Simulation summary

| Formula | Method | Remark | Activation barrier from the adsorbed reactant [eV] |
|---|---|---|---|
| CH3CH* dissociation to CH2CH* + H* on the (110) face of the γ phase of TiAl, Al-terminated | optB88-vdW//rev-vdW-DF2 | the same calculation in rev-vdW-DF2 missed its lab check | 1.08 |